First-principles data

A Si-for-Ga substitution adjacent to a Be-for-Ga substitution (Si_Ga–Be_Ga) in wurtzite gallium nitride (space group No. 186) (charge 0, Cs symmetry, local vibrational mode: the 9th highest of 9, shared by the defect's Si and Be, in a phonon gap) was studied in DFT (r2SCAN) (remark: its lab check passed, but had no case like this), where its harm. freq. equals 383 cm⁻¹, its harmonic frequency with the defect's ²⁸Si replaced by ³⁰Si equals 379 cm⁻¹ and its harmonic LVM frequency for ¹⁵N instead of ¹⁴N at one nitrogen located 1.76 Å from the defect silicon equals 382 cm⁻¹.
The band of the rock of CH3 bonded to C (mixed with the C-C stretch of CH3 bonded to C; the 3rd highest in wavenumber of 3 such; 2 modes per cell) at the reacting site after the step O-SiMe3* + AlMe2(OiPr) → O-AlMe(OiPr)* + SiMe4 (earlier: SiMe3(NMe2) binds at O-H and loses NMe2 as HNMe2) on α-cristobalite SiO2(101) with 4.9 single silanols per nm² (1.6 nm² cell) was studied in rev-vdW-DF2 (remark: such values missed their lab check in r2SCAN+rVV10; the product may have lower forms), where its intensity-weighted band centre (harmonic) equals 904 cm⁻¹.